DFT results

formula, symmetry, case, theory, net cell magnetic moment change ΔM for one added Fe atom [μ_B]
ZnLa2O4, Pnma, iron at an interstitial site, r2SCAN meta-GGA, 4